Simulation summary

At the DFT-PBE level, Ti3VO8 [Cmmm] shows a maximum site-projected spin moment of 0.837 Bohr magnetons.